{"formula": "Ge diffusion along the (11-21)[1-100] symmetric tilt grain boundary in hcp Ru", "xc": "DFT-r2SCAN", "remark": "this method missed its lab check", "relative stability of substitutional Ge (energy above the lowest-energy Ge state there) [eV]": 0.00, "E(Ge_Ru + V_Ru pair) − E(most stable Ge state there) [eV]": 1.59}